r²SCAN predicts that an O atom (bonded to 3 Ga; 2.65 Å from the defect) at an O vacancy (charge +2; the missing O was bonded to 2 Ga and 1 Zn; nearest metals Zn at 1.6 Å, Ga at 2.3 Å, Ga at 2.3 Å, Ga at 2.6 Å and Ga at 3.2 Å) in InGaZnO4 in the amorphous state (remark: not checked against measurements; a learned potential made the glass; without the cell's charged background, about 0.2 eV higher per unit of positive charge; with the core hole its sign may differ) has an O 1s binding energy shift without final-state effects, relative to the O average in the defect-free film of 0.59 eV and an initial-state ΔBE(O 1s) vs. the same atom without the defect of 0.09 eV.